First-principles data

compound & symmetry & method & remark & result \\
\hline
BrCl14P3 & I4/m, #87 & MACE-MPA-0+D3(BJ) (machine-learned potential) & - & E_f -0.83 eV atom⁻¹ \\
AuClI2K4 & P2/m, #10 & BEEF-vdW & doubtful: it includes the strain energy of another functional's geometry & configurational energy (P-1 ordering taken as zero) -4.639 meV/atom \\